FeF3 (P6/mmm, No. 191) was studied in r²SCAN+U, where its average QTAIM charge of Fe equals 2.19 e and its average QTAIM charge of F equals -0.73 e.
Within r²SCAN+rVV10, SrMgSb2 (I4/mmm, No. 139) is found to have an average QTAIM charge of Sr of 1.41 e, an average QTAIM charge of Mg of 1.54 e and an average QTAIM charge of Sb of -1.48 e.